MnTa$_2$Mg (P4/nmm)
functional: r2SCAN
remark: the magnetic order is undecided
magnetic moment: 0.01 μB per atom

Ca$_2$Si (Fm-3m)
functional: HSEsol
volume: 30.1 Å³ per atom

RuAg$_3$S$_8$ (R-3)
functional: optB86b-vdW
formation energy: -0.19 eV per atom

RuSc$_2$FeTe$_6$ (F222)
functional: r2SCAN+rVV10
density: 6.31 g/cm³
energy above competing phases: 224 meV/atom
cohesive energy: 4.15 eV/atom
states at Fermi level: 0.36 per eV per atom

CrRuO₅ (P4/n)
functional: HSE06+D3
formation energy: -1.14 eV per atom

Fe$_2$(S$_2$)(SO$_4$)$_2$·22H$_2$O (P-1)
functional: r2SCAN+rVV10
formation energy: -1.09 eV per atom

SnInBSe$_5$ (P1)
functional: r2SCAN+rVV10
formation energy: -0.40 eV per atom

GaAgS$_2$ (P2/m)
functional: r2SCAN
density: 4.57 g/cm³
energy above competing phases: 142 meV/atom
cohesive energy: 3.40 eV/atom
measured: GaAgS2 (I-42d): density = 4.58 g/cm³

CoIr$_2$Sb (I4/mmm)
functional: r2SCAN
formation energy: 0.04 eV per atom

CuCl$_2$ (I-42d)
functional: r2SCAN+U
bulk modulus: 11 GPa

LaCr3As3 (P63/mmc)
functional: r2SCAN+rVV10
remark: the magnetic order is undecided
magnetic moment: 0.41 μB per atom

CoPd2Te2 (P321), no spin
functional: r2SCAN
formation energy: -0.17 eV per atom

CaFeIn3O4 (Cm)
functional: r2SCAN
largest atomic moment: 2.89 μB
size of the spin polarisation at Fermi level: 32 %

Be$_4$P$_2$S (P4$_2$/nmc)
functional: r2SCAN+rVV10
shear modulus: 76 GPa
Young's modulus: 181 GPa

ZnBiLaO$_4$ (Pc)
functional: r2SCAN+rVV10
density: 7.72 g/cm³
energy above competing phases: 95 meV/atom
cohesive energy: 5.06 eV/atom

UTi (P6/mmm), (10-13) surface
functional: r2SCAN
work function: 3.66 eV